| Compound | Symmetry | System | Functional | εs |
|---|---|---|---|---|
| ordered Hf₀.₂₅Ti₀.₂₅Zr₀.₅O₂ | I4̄2m | biaxially strained by +2.25% in the (001) plane | GGA-PBEsol | 46.9 |
| MgZn2S2Se | P3m1 | - | GGA-PBE | 8.9 |
| AlInO₃ | R3c | keeping the ScInO₃ lattice | GGA-PBEsol | 23.5 |
| KCaCO₃F | P6̄m2 | biaxially strained by -3.6% in the (0001) plane | GGA-PBEsol | 6.7 |
| YScInN3 | P3m1 | -1.6% biaxial strain in the (10-10) plane | GGA-PBEsol | 41.7 |
| Cs2NaI3 | P-3m1 | - | GGA-PBEsol | 6.8 |
| ordered Sc₀.₅Al₀.₅N | P3m1 | P = 10 GPa | r²SCAN | 155.3 |
| NaSnP | P63mc | - | r²SCAN | 13.6 |